Formula & Symmetry & System & Method & Best power factor with electrons, as a mean over directions, by a model fitted to full matrix elements [μW/(cm K²)] \\
\hline
Ag2BeSnS4 & #82 & carriers: electrons & a model fitted to full electron-phonon transport (PBEsol, on bands fitted to HSE06's) & 6.0 \\